First-principles data

hafnium diboride (P6/mmm) (AlB2-type, uniaxial tension along [10-10], other stress components relaxed) was studied in RPBE (remark: the same calculation in r2SCAN missed its lab check), where its theoretical tensile strength, taken at the first true-stress peak equals 32.7 GPa.
GaSb (F-43m) (in tension along [110], other stresses relaxed) was studied in RPBE (remark: the same calculation in r2SCAN missed its lab check), where its theoretical tensile strength, taken at the first true-stress peak equals 7.66 GPa.
Within HSE06 on r2SCAN geometries, an ordered alloy with N on 1 of 8 P sites in InP (F-43m) (neutral In8P7N cell of symmetry F-43m, in tension along [111], other stresses relaxed) (remark: not checked against measurements; the functionals may not fail in the same way; earlier instabilities weren't tested) is found to have a tensile σ_ideal (estimated at r2SCAN ε_peak) of 10.1 GPa.
pentamolybdenum trisilicide (I4/mcm) (W5Si3-type, uniaxial tension along [110], other stress components relaxed) was studied in DFT-PBEsol (remark: the same calculation in r2SCAN missed its lab check; in r2SCAN an instability sets in before the peak), where its theoretical tensile strength, taken at the first true-stress peak equals 29.0 GPa.
An ordered substitutional alloy with Pd occupying 1/16 of the Cu sites in copper (Fm-3m) (charge-neutral Cu15Pd supercell (Im-3m) under uniaxial tensile stress along [110]) was studied in RPBE (remark: not checked against measurements; earlier instabilities weren't tested), where its theoretical tensile strength, taken at the first true-stress peak equals 4.38 GPa and its engineering strain at the peak of the tensile stress–strain curve equals 7.5 %.
An ordered alloy with Mn on 1 of 8 Ti sites in TiN (Fm-3m) (neutral Ti7MnN8 cell of symmetry Fm-3m, in tension along [100], other stresses relaxed) was studied in RPBE (remark: not checked against measurements; earlier instabilities weren't tested; the pure host has one before its peak), where its theoretical tensile strength, taken at the first true-stress peak equals 23.7 GPa, its engineering strain at the peak of the tensile stress–strain curve equals 15 % and its relative change in theoretical tensile strength σ_th vs. the pure host equals -16.5 %.
Within DFT-PBEsol, the (112)[1-10] symmetric tilt grain boundary in C11b MoSi2 (cutoff 450 eV, 42-site bicrystal, shortest transverse dimension 4.5 Å, GBs spaced 14 Å, strained in tension along the normal at 0 K with transverse lattice vectors frozen) (remark: not checked against measurements; usually a few % past an instability) is found to have a theoretical tensile strength from the maximum of the normal stress–strain curve of 27.0 GPa.
Within DFT-PBEsol, a perfect crystal of hcp Ru (pulled normal to (10-15) at 0 K with the lateral lattice held and no shear, in its smallest cell, which allows no slip) (remark: not checked against measurements) is found to have a theoretical tensile strength from the maximum of the normal stress–strain curve of 46.5 GPa.
Within DFT (r2SCAN), Bi substituting for Au at the Σ7 (321)[-111] symmetric tilt grain boundary in fcc Au (one Bi atom per 0.32 nm² of boundary, pulled along its normal at 0 K with the lateral lattice held, 44-site bicrystal 5.1 Å across at its narrowest with boundaries 12 Å apart) (remark: not checked against measurements; a rearranged structure's, as its atoms slid first; usually a few % past an instability) is found to have a theoretical tensile strength from the maximum of the normal stress–strain curve of 6.9 GPa.
tungsten carbide (P-6m2) (WC-type phase, hydrostatically compressed to 4 GPa, then stretched along [2-1-10], other stresses kept at their preload values, stress and strain measured from the preloaded state) was studied in DFT-PBEsol (remark: not checked against measurements), where its theoretical tensile strength, taken at the first true-stress peak equals 67.9 GPa and its engineering strain at the peak of the tensile stress–strain curve equals 22.5 %.
cobalt (P6_3/mmc) (relaxed [0001] tensile loading at a fixed hydrostatic pressure of 8 GPa, with the pressurized crystal as the stress and strain reference) was studied in DFT-PBEsol (remark: not checked against measurements; in PBEsol an instability sets in before the peak), where its theoretical tensile strength, taken at the first true-stress peak equals 48.4 GPa and its engineering strain at the peak of the tensile stress–strain curve equals 27.5 %.
CsCl-prototype IrAl as a perfect lattice (loaded normal to the (112) plane at 0 K, laterally constrained and unsheared, in its minimal cell (no slip allowed)) was studied in DFT (r2SCAN) (remark: not checked against measurements), where its theoretical tensile strength from the maximum of the normal stress–strain curve equals 35.1 GPa.
Within DFT-PBEsol, substitutional Th at the Σ9 (221)[1-10] symmetric tilt grain boundary of fcc Ir (0.45 nm² of boundary per Th atom, tensile test along the boundary normal at T = 0 K, in-plane lattice constants held fixed, 76-site bicrystal, shortest in-plane dimension 5.4 Å, boundary separation 13 Å) (remark: not checked against measurements; a rearranged structure's, as it gave way in part first, so it may depend much on the loading steps; usually a few % past an instability) is found to have a theoretical tensile strength from the maximum of the normal stress–strain curve of 23.7 GPa.
Within optB88-vdW, WS2 (P63/mmc) (2H polytype, in tension along [10-10], other stresses relaxed) (remark: the same calculation in r2SCAN+rVV10 missed its lab check) is found to have a theoretical tensile strength, taken at the first true-stress peak of 26.5 GPa.
ZnO (P63mc) (wurtzite structure, under a constant hydrostatic pressure of 4 GPa, in tension along [0001], other stresses relaxed, stress and strain counted from the hydrostatic state) was studied in RPBE (remark: not checked against measurements), where its theoretical tensile strength, taken at the first true-stress peak equals 23.4 GPa and its engineering strain at the peak of the tensile stress–strain curve equals 15.9 %.
Within DFT (r2SCAN), niobium carbide (Fm-3m) (under [110] uniaxial tensile stress) (remark: this method missed its lab check; in r2SCAN an instability sets in before the peak) is found to have a theoretical tensile strength, taken at the first true-stress peak of 59.7 GPa and a ratio of theoretical strength to Young's modulus (σ_th/E) of 0.122.
ruthenium monosilicide (Pm-3m) (relaxed [111] tensile loading at a fixed hydrostatic pressure of 4 GPa, with the pressurized crystal as the stress and strain reference) was studied in DFT (r2SCAN) (remark: not checked against measurements; in r2SCAN an instability sets in before the peak), where its theoretical tensile strength, taken at the first true-stress peak equals 23.5 GPa and its engineering strain at the peak of the tensile stress–strain curve equals 22.5 %.
NbN (Fm-3m) (under a constant hydrostatic pressure of 8 GPa, in tension along [100], other stresses relaxed, stress and strain counted from the hydrostatic state) was studied in DFT-PBEsol (remark: not checked against measurements; in r2SCAN the structure is unstable, or nearly so, even before it's strained; earlier instabilities weren't tested), where its theoretical tensile strength, taken at the first true-stress peak equals 37.7 GPa and its engineering strain at the peak of the tensile stress–strain curve equals 12.5 %.
Within RPBE, dinickel silicide (Pnma) (isostructural with Co2Si, axes chosen so that b < a < c, pulled parallel to [100], only the axial stress nonzero) (remark: the same calculation in r2SCAN missed its lab check) is found to have a theoretical tensile strength, taken at the first true-stress peak of 3.15 GPa.
Within RPBE, interstitial B at the Σ5 (310)[001] symmetric tilt grain boundary in CsCl-type NiAl (0.52 nm² of boundary per B atom, tensile test along the boundary normal at T = 0 K, in-plane lattice constants held fixed, 112-site bicrystal, shortest in-plane dimension 5.7 Å, boundary separation 13 Å) (remark: not checked against measurements; usually a few % past an instability) is found to have a theoretical tensile strength from the maximum of the normal stress–strain curve of 19.3 GPa.
interstitial O at the Σ5 (310)[001] symmetric tilt grain boundary in bcc Mo (one O atom per 0.31 nm² of boundary, pulled along its normal at 0 K with the lateral lattice held, 52-site bicrystal 5.2 Å across at its narrowest with boundaries 13 Å apart) was studied in RPBE (remark: not checked against measurements; a rearranged structure's, as its atoms slid first; usually a few % past an instability), where its theoretical tensile strength from the maximum of the normal stress–strain curve equals 22.6 GPa.
Within DFT (r2SCAN), an ordered substitutional alloy with Mg occupying 1/16 of the Ge sites in germanium (Fd-3m) (neutral Ge15Mg supercell, space group F-43m, uniaxial tension along [111], all other stress components relaxed) (remark: not checked against measurements; earlier instabilities weren't tested) is found to have a theoretical tensile strength, taken at the first true-stress peak of 11.6 GPa, an engineering strain at the peak of the tensile stress–strain curve of 17.5 % and a relative change in theoretical tensile strength σ_th vs. the pure host of -20.5 %.
a perfect crystal of WC-type TaN (pulled normal to (0001) at 0 K with the lateral lattice held and no shear, in its smallest cell, which allows no slip) was studied in DFT (r2SCAN) (remark: not checked against measurements), where its theoretical tensile strength from the maximum of the normal stress–strain curve equals 115.2 GPa.